formula & symmetry & method & B_0 [GPa] \\
\hline
Co3O2F4 & P-1 & r2SCAN+U & 128 \\
Zr4InSbN2 & P-6m2 & r2SCAN meta-GGA & 142 \\
CuAg2AsO4 & P1 & r2SCAN meta-GGA & 77 \\
Sr2PbO4 & Pbam & r2SCAN meta-GGA & 104 \\